Relaxed structures from a DFT study of an adlayer of atomic Ru on Al/Ru-terminated RuAl(110)

They can include metastable forms and reference structures, such as a clean host or a free molecule. Learned potentials proposed many of the starting structures, and made any amorphous part.

A slab (Al32Ru49), relaxed in rev-vdW-DF2 with the first 32 atoms held:
81
Lattice="10.3674 0 0 -3.4558 9.7744 0 0 0 22.5" pbc="T T F"
Ru 0.864 1.222 6
Al 3.456 1.222 6
Ru 6.048 1.222 6
Al 8.639 1.222 6
Al 0 3.665 6
Ru 2.592 3.665 6
Al 5.184 3.665 6
Ru 7.776 3.665 6
Ru -0.864 6.109 6
Al 1.728 6.109 6
Ru 4.32 6.109 6
Al 6.912 6.109 6
Al -1.728 8.553 6
Ru 0.864 8.553 6
Al 3.456 8.553 6
Ru 6.048 8.553 6
Al 0 0 8.116
Ru 2.592 0 8.116
Al 5.184 0 8.116
Ru 7.776 0 8.116
Ru -0.864 2.444 8.116
Al 1.728 2.444 8.116
Ru 4.32 2.444 8.116
Al 6.912 2.444 8.116
Al -1.728 4.887 8.116
Ru 0.864 4.887 8.116
Al 3.456 4.887 8.116
Ru 6.048 4.887 8.116
Ru -2.592 7.331 8.116
Al 0 7.331 8.116
Ru 2.592 7.331 8.116
Al 5.184 7.331 8.116
Ru 0.869 1.207 10.226
Al 3.455 1.223 10.169
Al 8.628 1.185 10.179
Al 0.018 3.677 10.17
Ru 2.617 3.677 10.23
Al 5.212 3.695 10.192
Ru -0.885 6.113 10.241
Al 1.703 6.085 10.165
Al 6.915 6.1 10.242
Al -1.742 8.535 10.222
Ru 0.856 8.56 10.226
Al 3.466 8.572 10.178
Ru 6.042 1.251 10.269
Ru 7.788 3.637 10.274
Ru 4.308 6.115 10.259
Ru 6.059 8.528 10.261
Al 1.735 2.473 12.237
Al 5.181 0.006 12.289
Ru -0.85 2.417 12.31
Al -1.69 4.879 12.289
Ru 2.53 7.304 12.295
Al 5.172 7.303 12.33
Al -0.037 7.351 12.253
Al -3.429 9.767 12.297
Ru 2.616 0.052 12.399
Ru 4.308 2.462 12.352
Ru 0.863 4.885 12.407
Al 3.48 4.916 12.389
Ru 6.056 4.856 12.441
Ru 4.297 9.755 12.407
Al 6.913 2.424 12.482
Ru 7.778 7.322 12.705
Ru 0.891 1.399 14.355
Ru 2.529 3.56 14.386
Ru -0.36 3.667 14.423
Ru -0.618 6.233 14.428
Ru 3.534 8.134 14.405
Ru 0.914 8.449 14.369
Ru 5.985 8.716 14.396
Ru 3.632 1.228 14.464
Ru 8.696 1.37 14.457
Ru 5.149 3.494 14.493
Ru 2.017 6.035 14.451
Ru 6.113 0.721 14.586
Ru 7.581 4.666 14.606
Ru 5.062 6.019 14.63
Ru -1.567 8.819 14.612
Ru 7.404 6.963 15.342
Ru 7.148 2.638 15.795
